Ba1 F5 Sb1 (space group Pbcm) / DFT (r2SCAN) / highest lattice vibrational frequency 537 1/cm / highest zone-center longitudinal optical phonon frequency 537 1/cm / arithmetic mean of the phonon frequencies 219 1/cm / ΘD from the first moment of the phonon DOS 420 K / largest gap in the vibrational density of states (VDOS) 35 1/cm / zero-point vibrational energy (ZPVE) 40.7 meV per atom
Ba4 Cu2 O7 (space group P2₁/c) / DFT (r2SCAN) / highest lattice vibrational frequency 611 1/cm / highest zone-center longitudinal optical phonon frequency 611 1/cm / arithmetic mean of the phonon frequencies 259 1/cm / ΘD from the first moment of the phonon DOS 497 K / largest gap in the vibrational density of states (VDOS) 15 1/cm / zero-point vibrational energy (ZPVE) 48.2 meV per atom
Ag1 Bi5 Se8 (space group F-43m) / r2SCAN+rVV10 / highest lattice vibrational frequency 191 1/cm / arithmetic mean of the phonon frequencies 97 1/cm / ΘD from the first moment of the phonon DOS 186 K / largest gap in the vibrational density of states (VDOS) 8 1/cm / zero-point vibrational energy (ZPVE) 18.1 meV per atom / cV(298 K) 0.191 J g⁻¹ K⁻¹
Na4BaCl6 (space group Cmcm) / r2SCAN+rVV10 / highest lattice vibrational frequency 271 1/cm / highest zone-center longitudinal optical phonon frequency 271 1/cm / arithmetic mean of the phonon frequencies 144 1/cm / ΘD from the first moment of the phonon DOS 276 K / largest gap in the vibrational density of states (VDOS) 0 1/cm / zero-point vibrational energy (ZPVE) 26.8 meV per atom
AlB2-type MnB₂ (space group P6/mmm) / DFT (r2SCAN) / highest lattice vibrational frequency 904 1/cm / arithmetic mean of the phonon frequencies 492 1/cm / ΘD from the first moment of the phonon DOS 945 K / largest gap in the vibrational density of states (VDOS) 115 1/cm / zero-point vibrational energy (ZPVE) 91.6 meV per atom / cV(298 K) 0.623 J g⁻¹ K⁻¹; vs observed: Debye temperature 630 K (calorimetric, low temperature, acoustic modes only convention, low-temperature heat capacity)
Cs4 O4 Zr1 (space group P2₁/c) / r2SCAN+rVV10 / highest lattice vibrational frequency 689 1/cm / arithmetic mean of the phonon frequencies 196 1/cm / ΘD from the first moment of the phonon DOS 376 K / largest gap in the vibrational density of states (VDOS) 249 1/cm / zero-point vibrational energy (ZPVE) 36.5 meV per atom / cV(298 K) 0.292 J g⁻¹ K⁻¹
Mg30NiFeO32 (space group P4/mmm) / r2SCAN+U / highest lattice vibrational frequency 696 1/cm / highest zone-center longitudinal optical phonon frequency 695 1/cm / arithmetic mean of the phonon frequencies 395 1/cm / ΘD from the first moment of the phonon DOS 758 K / largest gap in the vibrational density of states (VDOS) 0 1/cm / zero-point vibrational energy (ZPVE) 73.5 meV per atom
In8 N7 Sr19 (space group Fm-3m) / r2SCAN+rVV10 (remark: has imaginary modes) / highest lattice vibrational frequency 461 1/cm
B2 IrAl / DFT (r2SCAN) / highest lattice vibrational frequency 448 1/cm / arithmetic mean of the phonon frequencies 232 1/cm / ΘD from the first moment of the phonon DOS 445 K / largest gap in the vibrational density of states (VDOS) 97 1/cm / zero-point vibrational energy (ZPVE) 43.1 meV per atom / cV(298 K) 0.202 J g⁻¹ K⁻¹
Al1 O4 Ta1 (space group Pnc2) / DFT (r2SCAN) / highest lattice vibrational frequency 893 1/cm / arithmetic mean of the phonon frequencies 428 1/cm / ΘD from the first moment of the phonon DOS 820 K / largest gap in the vibrational density of states (VDOS) 17 1/cm / zero-point vibrational energy (ZPVE) 79.5 meV per atom / cV(298 K) 0.385 J g⁻¹ K⁻¹
Ba2 Cl1 F7 Ni2 (space group P2₁/m) / r2SCAN+U / highest lattice vibrational frequency 523 1/cm / highest zone-center longitudinal optical phonon frequency 522 1/cm / arithmetic mean of the phonon frequencies 225 1/cm / ΘD from the first moment of the phonon DOS 432 K / largest gap in the vibrational density of states (VDOS) 0 1/cm / zero-point vibrational energy (ZPVE) 41.9 meV per atom
Ru (space group P6₃/mmc) / DFT (r2SCAN) / highest lattice vibrational frequency 251 1/cm / arithmetic mean of the phonon frequencies 174 1/cm / ΘD from the first moment of the phonon DOS 334 K / largest gap in the vibrational density of states (VDOS) 0 1/cm / zero-point vibrational energy (ZPVE) 32.4 meV per atom / cV(298 K) 0.232 J g⁻¹ K⁻¹; vs observed: Ru (hexagonal, P63/mmc): Debye temperature 600 K (approximate)
Ga1 Re1 Si1 (space group P4/nmm) / DFT (r2SCAN) / highest lattice vibrational frequency 482 1/cm / highest zone-center longitudinal optical phonon frequency 482 1/cm / arithmetic mean of the phonon frequencies 235 1/cm / ΘD from the first moment of the phonon DOS 450 K / largest gap in the vibrational density of states (VDOS) 22 1/cm / zero-point vibrational energy (ZPVE) 43.7 meV per atom
La4N2S3 (space group C2/c) / DFT (r2SCAN) / highest lattice vibrational frequency 544 1/cm / highest zone-center longitudinal optical phonon frequency 542 1/cm / arithmetic mean of the phonon frequencies 210 1/cm / ΘD from the first moment of the phonon DOS 402 K / largest gap in the vibrational density of states (VDOS) 27 1/cm / zero-point vibrational energy (ZPVE) 39.0 meV per atom
AgNiPd2O6 (space group C2/m) / r2SCAN+U (remark: may be too low, without LO-TO splitting) / highest lattice vibrational frequency 603 1/cm
Ca1 In2 Pd3 (space group P6₃/mmc) / DFT (r2SCAN) / highest lattice vibrational frequency 206 1/cm / arithmetic mean of the phonon frequencies 123 1/cm / ΘD from the first moment of the phonon DOS 237 K / largest gap in the vibrational density of states (VDOS) 0 1/cm / zero-point vibrational energy (ZPVE) 23.0 meV per atom / cV(298 K) 0.246 J g⁻¹ K⁻¹
KCuO (space group I4/mmm) / DFT (r2SCAN) / highest lattice vibrational frequency 640 1/cm / highest zone-center longitudinal optical phonon frequency 639 1/cm / arithmetic mean of the phonon frequencies 239 1/cm / ΘD from the first moment of the phonon DOS 458 K / largest gap in the vibrational density of states (VDOS) 213 1/cm / zero-point vibrational energy (ZPVE) 44.4 meV per atom
Cu2MgSiS4 (space group I-42m) / DFT (r2SCAN) / highest lattice vibrational frequency 545 1/cm / highest zone-center longitudinal optical phonon frequency 543 1/cm / arithmetic mean of the phonon frequencies 246 1/cm / ΘD from the first moment of the phonon DOS 472 K / largest gap in the vibrational density of states (VDOS) 89 1/cm / zero-point vibrational energy (ZPVE) 45.8 meV per atom
Na3AlP2 (space group Ibam) / DFT (r2SCAN) / highest lattice vibrational frequency 423 1/cm / highest zone-center longitudinal optical phonon frequency 420 1/cm / arithmetic mean of the phonon frequencies 201 1/cm / ΘD from the first moment of the phonon DOS 385 K / largest gap in the vibrational density of states (VDOS) 0 1/cm / zero-point vibrational energy (ZPVE) 37.4 meV per atom
ZnMnCr4S8 (space group F-43m) / DFT (r2SCAN) / highest lattice vibrational frequency 392 1/cm / arithmetic mean of the phonon frequencies 248 1/cm / ΘD from the first moment of the phonon DOS 475 K / largest gap in the vibrational density of states (VDOS) 0 1/cm / zero-point vibrational energy (ZPVE) 46.1 meV per atom / cV(298 K) 0.525 J g⁻¹ K⁻¹
anti-Th3P4-type La₄Sb₃ / r2SCAN+rVV10 / highest lattice vibrational frequency 145 1/cm / arithmetic mean of the phonon frequencies 97 1/cm / ΘD from the first moment of the phonon DOS 186 K / largest gap in the vibrational density of states (VDOS) 17 1/cm / zero-point vibrational energy (ZPVE) 18.0 meV per atom / cV(298 K) 0.186 J g⁻¹ K⁻¹
Ag1 F6 Ni1 (space group R-3) / r2SCAN+U / highest lattice vibrational frequency 608 1/cm / arithmetic mean of the phonon frequencies 278 1/cm / ΘD from the first moment of the phonon DOS 534 K / largest gap in the vibrational density of states (VDOS) 62 1/cm / zero-point vibrational energy (ZPVE) 51.7 meV per atom / cV(298 K) 0.599 J g⁻¹ K⁻¹
Co1 O6 P2 (space group C2/c) / r2SCAN+U (remark: may be too low, without LO-TO splitting) / highest lattice vibrational frequency 1354 1/cm
Be2 N3 P1 (space group Cmc2₁) / DFT (r2SCAN) / highest lattice vibrational frequency 1200 1/cm / highest zone-center longitudinal optical phonon frequency 1200 1/cm / arithmetic mean of the phonon frequencies 654 1/cm / ΘD from the first moment of the phonon DOS 1255 K / largest gap in the vibrational density of states (VDOS) 12 1/cm / zero-point vibrational energy (ZPVE) 121.7 meV per atom
Hg4Se3S (space group Pmn21) / r2SCAN+rVV10 (remark: may be too low, without LO-TO splitting) / highest lattice vibrational frequency 256 1/cm
ordered CuIn₀.₅Ga₀.₅Se₂ (space group I-42m) / DFT (r2SCAN) (remark: may be too low, without LO-TO splitting) / highest lattice vibrational frequency 263 1/cm
C₈H₁₈BrLiN₂O₄ (space group Fdd2) / r2SCAN+rVV10 / highest lattice vibrational frequency 3167 1/cm / arithmetic mean of the phonon frequencies 1209 1/cm / ΘD from the first moment of the phonon DOS 2320 K / largest gap in the vibrational density of states (VDOS) 1174 1/cm / zero-point vibrational energy (ZPVE) 224.9 meV per atom / cV(298 K) 1.06 J g⁻¹ K⁻¹
ilmenite-type CoTiO₃ / r2SCAN+U / highest lattice vibrational frequency 753 1/cm / highest zone-center longitudinal optical phonon frequency 730 1/cm / arithmetic mean of the phonon frequencies 368 1/cm / ΘD from the first moment of the phonon DOS 706 K / largest gap in the vibrational density of states (VDOS) 0 1/cm / zero-point vibrational energy (ZPVE) 68.5 meV per atom
Fe2MnAl (space group I4mm) / DFT (r2SCAN) / highest lattice vibrational frequency 384 1/cm / arithmetic mean of the phonon frequencies 215 1/cm / ΘD from the first moment of the phonon DOS 413 K / largest gap in the vibrational density of states (VDOS) 12 1/cm / zero-point vibrational energy (ZPVE) 40.0 meV per atom / cV(298 K) 0.467 J g⁻¹ K⁻¹
Cu1 Fe1 O5 P1 (space group Pnma) / r2SCAN+U / highest lattice vibrational frequency 1162 1/cm / highest zone-center longitudinal optical phonon frequency 1162 1/cm / arithmetic mean of the phonon frequencies 448 1/cm / ΘD from the first moment of the phonon DOS 860 K / largest gap in the vibrational density of states (VDOS) 320 1/cm / zero-point vibrational energy (ZPVE) 83.3 meV per atom
Ce1 Na2 S3 (space group C2/m) / DFT (r2SCAN) / highest lattice vibrational frequency 315 1/cm / highest zone-center longitudinal optical phonon frequency 315 1/cm / arithmetic mean of the phonon frequencies 170 1/cm / ΘD from the first moment of the phonon DOS 327 K / largest gap in the vibrational density of states (VDOS) 0 1/cm / zero-point vibrational energy (ZPVE) 31.7 meV per atom
N1 Zn1 Zr3 (space group Cmcm) / DFT (r2SCAN) / highest lattice vibrational frequency 522 1/cm / arithmetic mean of the phonon frequencies 229 1/cm / ΘD from the first moment of the phonon DOS 439 K / largest gap in the vibrational density of states (VDOS) 178 1/cm / zero-point vibrational energy (ZPVE) 42.6 meV per atom / cV(298 K) 0.313 J g⁻¹ K⁻¹